Q: What does harmonic transition-state theory on rev-vdW-DF2 give for the loss of one H atom from adsorbed CH<sub>3</sub>CH<sub>2</sub>OH to the Mo(110) surface, leaving CH<sub>2</sub>CH<sub>2</sub>OH* and H*, at an iodine precoverage of 5.3 atoms per nm² (cell cross-section 1.12 nm^2) (remark: this method missed its lab check on clean surfaces' barriers; the barrier may be too high, as the path starts above the reactants' lowest state)?
A: The lg(k<sub>rev</sub>/s⁻¹) at 300 °C, site-normalised, unit coverages is 3.7 and the log10 γ (reaction probability per gas-phase collision with the surface, no blocking by the layer, 300 °C) is -7.8.

Task: estimate the DFT-PBEsol result for Si segregant at the Σ3 (111)[1-10] STGB in bcc Ta (one impurity atom per 0.76 nm²) (remark: only its sign in r2SCAN was checked against measurements).
Answer: change in ideal work of separation per segregant atom, Rice-Wang thermodynamic model, segregant remaining at its as-fractured site (negative if embrittling) 0.38 eV

Task: estimate the r2SCAN molecular dynamics result for the recoil ejection of Br from the surface of Br/Si(100) at a coverage of 5.1 nm⁻² (substrate initially bare with p(2×2) buckled dimers) (outward normal impulse on an outermost bromine atom bound to 1 surface silicon atom, 1.18 nm² simulation cell at 0 K) (remark: this method missed its lab check on differences between elements' cohesive energies).
Answer: critical recoil energy 4.78 eV and threshold recoil energy normalized to the frozen-atom removal energy 1.34

Task: estimate the DFT-HSE06 result for a nickel dopant on a zinc site in sphalerite ZnTe (most stable geometry for each charge state) (remark: not checked against measurements).
Answer: change in defect formation energy at -1.5% volumetric strain under hydrostatic deformation, charge state -1, Fermi level at the VBM -38 meV, change in defect formation energy at +1.5% volumetric strain under hydrostatic deformation, charge state -1, Fermi level at the VBM 35 meV, ΔE<sub>f</sub> at -2% biaxial strain in the (001) plane, lowest-energy defect orientation, q = -1, E<sub>F</sub> = E<sub>VBM</sub> -112 meV, ΔE<sub>f</sub> at +2% biaxial strain in the (001) plane, lowest-energy defect orientation, q = -1, E<sub>F</sub> = E<sub>VBM</sub> -70 meV, E<sub>form</sub>(ε = -1%) − E<sub>form</sub>(ε = 0), uniaxial σ ∥ [110], q = -1, E<sub>F</sub> = E<sub>V</sub>, lowest-energy orientation -66 meV and E<sub>form</sub>(ε = +1%) − E<sub>form</sub>(ε = 0), uniaxial σ ∥ [110], q = -1, E<sub>F</sub> = E<sub>V</sub>, lowest-energy orientation -20 meV

Q: What does r2SCAN with a full core hole give for an O atom (neighbours In at 2.05 Å (which has 4 O), In at 2.15 Å (5 O), In at 2.25 Å (5 O), In at 2.38 Å (6 O); 2.63 Å from the defect) at an O vacancy (charge +2; the missing O was bonded to 2 In and 2 Zn; nearest metals Zn at 2.3 Å, In at 2.4 Å, In at 2.4 Å, Zn at 2.7 Å and In at 3.8 Å) in amorphous indium-zinc oxide (5:1 In:Zn) (1 eV broadening applied, energy calibrant: measured ZnO peak) (remark: such values missed their lab check; a learned potential made the glass)?
A: The rising-edge energy at 0.25 Mb in the O K-edge absorption spectrum is 531.11 eV, the intensity-weighted mean energy of the O K-edge absorption (528–548 eV) is 538.23 eV, the energy of the 1st of 3 peaks in the oxygen K-edge X-ray absorption spectrum is 533.0 eV, the O K-edge XAS peak position (peak 2 of 3) is 538.2 eV and the energy of the 3rd of 3 absorption maxima at the oxygen K edge is 540.7 eV.

Task: estimate the PBEsol on r2SCAN+rVV10 geometries result for a BaTiO<sub>3</sub>/BaZrO<sub>3</sub> superlattice (perovskite structure, (001) orientation) (2 and 2 cation planes in turn, stress-free, space group Pnc2, pseudocubic axes a ≤ b) (remark: not checked against measurements).
Answer: average zirconium Born charge along a 6.20 e, ⟨Z*<sub>bb</sub>⟩ of Zr 6.20 e, average c-axis Born charge of zirconium 6.54 e, average oxygen Born charge along a -2.81 e, ⟨Z*<sub>bb</sub>⟩ of O -2.81 e and average c-axis Born charge of oxygen -3.00 e

Task: estimate the r2SCAN+rVV10 result for a lone vanadium adatom on a hexagonal BN monolayer.
Answer: shortest interatomic distance to N at the equilibrium adsorption site (lowest in energy) 2.25 Å, vertical adatom height in the most favourable adsorption site, referenced to the clean surface's outermost atom 2.32 Å, Bader charge at the lowest-energy site 0.23 e and adatom spin moment magnitude (Hirshfeld) at the preferred adsorption site 4.43 Bohr magnetons

Q: What does DFT-r2SCAN give for migration of the palladium interstitial in c-BAs (path: the lowest for long-range travel, charge 0) (remark: not checked against measurements)?
A: The activation energy for migration is 1.06 eV, the ΔV<sub>m</sub> (> 0 if the migration barrier rises under compression) is -1.0 Å3, the rate of change of the diffusion barrier with equibiaxial tensile strain in the (001) plane is 14 meV/%, the lower limit over orientations of the slope of hopping barrier versus tensile strain, uniaxial loading along [110] is -18 meV/% and the largest (most positive) strain coefficient of the migration energy among orientations, under uniaxial tension along [110] is 33 meV/%.

Task: estimate the rev-vdW-DF2 result for HCOO adlayer on the Ir(100) surface (cell cross-section 1.19 nm^2) (remark: at best metastable in rev-vdW-DF2; a forced packing, past saturation).
Answer: ΔE<sub>f</sub> per adsorbate at θ = 11.8 nm⁻² (ref. H<sub>2</sub>O(g), CH<sub>4</sub>(g), H<sub>2</sub>(g)) 2.41 eV

Q: What does DFT-r2SCAN give for an O atom (bonded to 2 In and 2 Zn at 1.95 to 2.27 Å) in amorphous In-Ga-Zn oxide (In:Ga:Zn = 1:3:6) (defect-free, quenched sample 6) (remark: such values missed their lab check; a learned potential made the glass)?
A: The electric quadrupole coupling constant C_Q of the O-17 nucleus is -2.51 MHz and the quadrupolar asymmetry parameter η<sub>Q</sub> is 0.35.

Q: What does rev-vdW-DF2 give for the band of the symmetric Mo-O stretch of O bonded to Mo and Ru (one mode per cell) at the reacting site before the step MoO2Cl* → MoO2* + Cl* (earlier: MoO2Cl2 dissociates at its bond to Cl) on bare Ru(0001) surface (supercell cross-section 1.0 nm²)?
A: The ⟨d⟩ of the stretching bonds is 1.789 Å.

Task: estimate the HSE06+rVV10 on r2SCAN+rVV10 geometries result for one In atom on free-standing pristine monolayer h-BN, at 6% biaxial tension (adsorption site, 72-atom periodic sheet).
Answer: E<sub>HOMO</sub> − E<sub>vac</sub> (atom side) -3.18 eV and absolute LUMO level on the vacuum scale, atom side -2.21 eV

Q: What does r2SCAN ΔSCF on r2SCAN+rVV10 geometries give for a surface Ti atom (bonded to 5 O, and to O of the adsorbate; 1.5 Å below the adsorbate-free surface's top heavy atom) beside the adsorbed product of the step O-Ti(OtBu)3* + H2O → O-Ti(OH)(OtBu)2* + tBuOH (earlier: Ti(OtBu)4 binds at O-H and loses OtBu as tBuOH) on OH-terminated anatase TiO<sub>2</sub>(001) (4.7 terminal OH nm⁻²) (coverage = 0.78/nm2) (remark: its lab check passed, but had no case like this; the real surface's full reconstruction is left out; the product may have lower forms; less sure for a transition metal in a compound)?
A: The titanium 2p3/2 core-electron binding energy shift (ΔCEBE) from the same level in the substrate is -0.10 eV, the Ti 2p3/2 XPS shift due to initial-state effects, measured from the substrate's own peak is -0.16 eV and the final-state contribution to the Ti 2p3/2 core-level shift relative to the substrate peak is 0.06 eV.

Task: estimate the harmonic transition-state theory on rev-vdW-DF2 result for *Si<sub>3</sub>H<sub>8</sub> decomposition to *SiH<sub>3</sub>SiH<sub>2</sub> + *SiH<sub>3</sub> over the Si-terminated (10-12) facet of NbSi<sub>2</sub> already covered by 6.5 Br adatoms per nm² (cell cross-section 1.53 nm^2) (remark: this method missed its lab check on clean surfaces' barriers; the surface itself rearranges; the layer rearranges into a higher form than its reference, and a lower one may exist; an adsorbed state may be short-lived; only an estimate, as no saddle converged).
Answer: lg(k<sub>rev</sub>/s⁻¹) at 300 °C, site-normalised, unit coverages -10.5

Q: What does r2SCAN+rVV10 give for P42/nmc tetragonal Hf<sub>0.5</sub>Zr<sub>0.5</sub>O<sub>2</sub>:(Sc,H), Sc on 6.25% of cation sites, H on 3.12% of anion sites (fully relaxed, single Hf<sub>15</sub>Zr<sub>15</sub>Sc<sub>2</sub>O<sub>62</sub>H<sub>2</sub> SQS)?
A: The effective coordination number of O is 3.4, the mean interatomic distance from O to its bonded neighbors is 2.145 Å, the effective coordination number of H is 2.5 and the mean interatomic distance from H to its bonded neighbors is 2.097 Å.

Task: estimate the transition-state theory on r2SCAN+rVV10 result for the reaction O-H* + O-AlMe2* → (O)2AlMe* + CH4 (later ligand exchange; following O-H* + AlMe3 → O-AlMe2* + CH4; the grafted Al is bonded to one O and one OH of the surface) on α-cristobalite SiO<sub>2</sub>(101) surface with 4.9 single silanol groups/nm² (slab area 1.63 nm² per cell) (remark: this method missed its lab check on barriers).
Answer: base-10 logarithm of the rate constant in s⁻¹ for crossing the activation barrier at 100 °C 7.0, base-10 logarithm of the rate constant in s⁻¹ for crossing the activation barrier at 200 °C 8.4, base-10 logarithm of the rate constant in s⁻¹ for crossing the activation barrier at 300 °C 9.3 and base-10 logarithm of the rate constant in s⁻¹ for crossing the activation barrier at 400 °C 9.9

Q: What does HSE06 on r2SCAN geometries give for an O atom (bonded to 2 In and 2 Ga; 3.42 Å from the defect) at interstitial H (charge -1; as a hydroxyl; nearest metals In at 2.4 Å, In at 2.5 Å, In at 2.5 Å, In at 2.9 Å and Ga at 3.2 Å) in amorphous indium-gallium oxide (2:1 In:Ga) (remark: such values missed their lab check; a learned potential made the glass; it may ionize in a larger cell; metals trap two of the electrons, and in HSE06 such forms are almost never as stable as charge +1; includes a lasting rearrangement of the glass)?
A: The electric quadrupole coupling constant C_Q of the O-17 nucleus is -2.22 MHz.

Task: estimate the ωB97X-D3(BJ) result for the ligand-exchange channel leading from SiH(CH<sub>3</sub>)<sub>2</sub>(N(CH<sub>3</sub>)<sub>2</sub>) + BH<sub>3</sub> to SiH<sub>2</sub>(CH<sub>3</sub>)(N(CH<sub>3</sub>)<sub>2</sub>) + BH<sub>2</sub>CH<sub>3</sub> in the gas phase.
Answer: length of the newly formed Si–H bond in the first product 1.49 Å, Mayer bond order (MBO) of the newly formed Si–H bond in the first product 0.95, Hirshfeld partial charge on the Si atom of the first product 0.36 e, length of the newly formed B–C bond in the second product 1.56 Å, MBO of the newly formed B–C bond in product 2 1.16 and q<sub>Hirshfeld</sub>(B) in product 2 0.18 e

Task: estimate the harmonic transition-state theory on RPBE//rev-vdW-DF2 result for CF<sub>2</sub>O* → CFO* + F* on Rh(100).
Answer: lg(k<sub>rev</sub>/s⁻¹) at 300 °C, site-normalised, unit coverages 3.8 and common logarithm of the reaction probability per molecule striking the surface from the gas at 300 °C -6.9

Task: estimate the LAK on r2SCAN geometries result for an In atom (neighbours O at 2.05, 2.11, 2.13, 2.14 and 2.23 Å; nearest metal Zn at 2.94 Å; 4.37 Å from the defect) at an O vacancy holding one H (charge 0; as H on metal; the missing O was bonded to 2 In, 1 Ga and 1 Zn; nearest metals In at 1.9 Å, In at 2.5 Å, Zn at 2.6 Å, Ga at 2.9 Å and Zn at 3.4 Å) in reduced-density amorphous InGaZnO<sub>4</sub> (ρ = 4.75 g cm⁻³) (remark: not checked against measurements; a learned potential made the glass; it may ionize in a larger cell; the isotropic part lacks core polarization; this form is never the stable one in HSE06).
Answer: ¹¹⁵In hyperfine tensor average (A<sub>xx</sub> + A<sub>yy</sub> + A<sub>zz</sub>)/3 114 MHz, ¹¹⁵In hyperfine interaction along the principal axis of weakest coupling 113 MHz, middle eigenvalue of the In-115 hyperfine matrix (ordered by magnitude) 114 MHz and largest-magnitude eigenvalue of the In-115 hyperfine matrix 115 MHz

Task: estimate the binary-encounter-Bethe (BEB) theory on G0W0 levels//ωB97X-D3(BJ) result for gaseous WSF3 (name: trifluorosulfidotungsten) (remark: not checked against measurements).
Answer: electron collisional ionisation rate coefficient in a Maxwellian plasma with kT_e = 2 eV 2.3e-16 m³/s, electron collisional ionisation rate coefficient in a Maxwellian plasma with kT_e = 3 eV 1.9e-15 m³/s, electron collisional ionisation rate coefficient in a Maxwellian plasma with kT_e = 5 eV 1.3e-14 m³/s and electron collisional ionisation rate coefficient in a Maxwellian plasma with kT_e = 10 eV 7e-14 m³/s

Q: What does ωB97X-D3(BJ) give for an intermediate of the gas-phase ligand exchange Ru(acac)2(CO)2 + Al(CH3)2Cl → Ru(acac)Cl(CO)2 + Al(acac)(CH3)2 (singlet, with both the old and the new bonds; acac: acetylacetonate)?
A: The Al-O internuclear distance for the bond formed in going from reactants to products is 1.82 Å and the aluminum-oxygen bond order from Mayer analysis for the bond that the reaction forms is 0.73.

Q: What does r2SCAN on HSE06 geometries give for O on N's site next to Ti on Al's site in wurtzite AlN in P63mc (charge -1, spin 3/2, about C1 symmetry, nucleus: Al with 3 N at 1.90 to 1.95 Å and 1 O at 1.91 Å, 2.85 Å from the atom with the most spin)?
A: The ²⁷Al C<sub>Q</sub> is 5.98 MHz and the N↑ − N↓ in the atom's Voronoi cell is 0.203 electrons.

Task: estimate the PBEsol on HSE06 geometries result for Zn on Sn's site next to a vacancy of O in rutile SnO2 in P42/mnm (charge +1, spin 1/2, about Cs symmetry, nucleus: Sn with 6 O at 1.99 to 2.17 Å, 2.17 Å from the atom with the most spin).
Answer: N↑ − N↓ in the atom's Voronoi cell -0.006 electrons

Task: estimate the RPBE result for interfacial C at coincident W(001)/TiN(001) (one impurity atom per 0.80 nm², near-coincidence match of 8:9 surface cells, in-plane rotation 45°, misfit accommodated by straining TiN -0.2% and -0.2%) (remark: the same calculation in r2SCAN missed its lab check; an idealized interface, with no sites tried inside the TiN).
Answer: solute-induced change in the work of separation per solute atom in the Rice-Wang model, solute on the W side after fracture (negative = embrittling) -1.05 eV

Q: What does HISS give for a silicon dopant on an arsenic site adjacent to an arsenic vacancy in zinc-blende GaAs (net magnetization 0 μB (q = +2), 1 μB (q = +1)) (remark: one charge is never the lowest (negative U); such values missed their lab check)?
A: The FWHM at 0 K of the luminescence from electron capture by a centre of charge +2 is 0.11 eV.

Q: What does rev-vdW-DF2 give for the reaction Hf(cyclo[CCHCHCHCH])Cp(NH)Cl* → Hf(cyclo[CCHCHCHCH])(NH)Cl* + (Cp)* on Hf/N-terminated HfN(100)?
A: The Hf-C separation at the saddle point for the dissociating bond is 2.90 Å, the modulus of the imaginary harmonic frequency of the transition structure on a rigid slab is 69 cm-1, the net atomic Bader charges summed over the adsorbate in the transition state is -1.67 e and the ZPVE correction to the forward barrier height is -0.11 eV.

Q: What does rev-vdW-DF2 give for N adatom added to Al/Co-terminated CoAl(110) precovered with N at 4.4 nm⁻² (cell cross-section 0.91 nm^2) (remark: the program warned about an electronic state; the layer rearranges into a higher form than its reference, and a lower one may exist)?
A: The shortest N–Co bond length between adsorbate and surface is 1.84 Å and the shortest N–Al bond length between adsorbate and surface is 1.87 Å.

Q: What does ωB97X-D3(BJ) give for the product complex of the gas-phase ligand exchange Rh(acac)(cod) + SiCl4 → Rh(cod)Cl + SiCl3OC(CH3)(CHC(CH3)(O)) (singlet; acac: acetylacetonate, cod: 1,5-cyclooctadiene)?
A: The Si-O internuclear distance for the bond formed in going from reactants to products is 1.77 Å and the silicon-oxygen bond order from Mayer analysis for the bond that the reaction forms is 1.68.

Task: estimate the DFT-r2SCAN result for interstitial O near the interfaces of the HfO<sub>2</sub>/SiO<sub>2</sub>/Si(001) structure (interface 1 (upper (001) face of Si, against SiO<sub>2</sub>), 0.6 Å deep in Si, 2 bonded Si neighbours when charged 0, 2 when charged -2) (remark: one site in one model; one charge is only metastable; its rebonding leaves an atom further out short of a bond; not converged with the cell's size; its depth differs with its charge; the same calculation in HSE06 missed its lab check).
Answer: thermodynamic charge-state transition energy (-1/-2) from the top of the silicon valence band 1.05 eV

Task: estimate the PBEsol on HSE06 geometries result for a chromium dopant on an aluminum site in corundum (Al<sub>2</sub>O<sub>3</sub>) (charge -2, spin 5/2, about C3 symmetry, nucleus: Cr with 3 O at 2.01 Å, part of the defect and with the most spin) (remark: not checked against measurements).
Answer: ⁵³Cr quadrupolar coupling constant C<sub>Q</sub> -30.4 MHz

Task: estimate the transition-state theory with Eckart tunneling on ωB97M-V//ωB97X-D3(BJ) result for the protonolysis reaction HfCl<sub>4</sub>(g) + PH<sub>3</sub>(g) → Hf(PH<sub>2</sub>)Cl<sub>3</sub>(g) + HCl(g) (remark: this method missed its lab check on rates).
Answer: log₁₀ reaction probability per collision (100 °C, high-pressure limit) -24.7, log₁₀ reaction probability per collision (200 °C, high-pressure limit) -20.2, log₁₀ reaction probability per collision (300 °C, high-pressure limit) -17.2 and log₁₀ reaction probability per collision (400 °C, high-pressure limit) -15.0